First-principles data

amorphous HfO2 with 6.7 OH per nm², reaction O-H* + Hf(OtBu)4 → O-Hf(OtBu)3* + tBuOH (Hf(OtBu)4 = tetrakis(tert-butoxo)hafnium) at a full inhibitor layer of aniline (bound by aniline + OH* → C6H6N* + H2O; 4.2 per nm²), 1.19 nm² cell by optB88-vdW//r2SCAN+rVV10 (remark: not checked against measurements; a surface atom is drawn up, over an unknown barrier; an unconfirmed saddle; one patch of a glass that a learned potential made) => transition-state energy referenced to the reactants at infinite separation 0.86 eV, transition-state energy difference between the inhibited and uninhibited surfaces (inhibited − uninhibited, each at its best site) 2.91 eV